Computed values

When intermetallic Ca4AuIn [P2_1/m] is calculated with DFT (r2SCAN), the volume is 30.9 Å^3/atom. When yttrium iron germanide (YFeGe3) [Cmcm] is calculated with DFT (r2SCAN), the volume is 17.9 Å^3/atom.